Calculated properties

orthorhombic NaTiNSe (Pmmn) | HSE06 | calculated least direct gap: 0.55 eV
tetragonal K$_2$CaSiO$_4$ (I-4) | r2SCAN | calculated least direct gap: 4.35 eV
orthorhombic AgAsS (Pnma) | HSE06 | calculated band gap: 0.61 eV
PtCuBe2 (P4/mmm) | r2SCAN+rVV10 | spin polarisation of the current, negative for the minority spin: 0.0 % | root-mean-square Fermi velocity: 8.64 10⁵ m/s | lowest plasma frequency of any direction: 6.26 eV | resistivity times mean free path: 11.1 10⁻¹⁶ Ω m² | resistivity times mean free path, along the best axis: 9.5 10⁻¹⁶ Ω m² | resistivity times mean free path, along the worst axis: 12.1 10⁻¹⁶ Ω m²
rhombohedral TlScS$_2$ (R-3m), temperature: 600, bands: hse06, carriers: electrons, doping: 19 | derived from strained cells' stresses (r2SCAN+rVV10) | speed of longitudinal sound: 4.3 km/s
LiBa(CO3)F (P-6) | HSE06 | calculated band gap: 6.26 eV
monoclinic LaNiC$_2$ (Cc) | PBEsol | resistivity at 300 K of a square wire 8 nm wide: 110.4 μΩ cm
orthorhombic GeS (Cmcm) | r2SCAN+rVV10 | density: 3.63 g/cm³ | energy above competing phases: 28 meV/atom | cohesive energy: 3.84 eV/atom; vs observed: GeS (Pnma): cohesive energy 715 kJ/mol (heats of formation); GeS (amorphous): density 3.31 g/cm³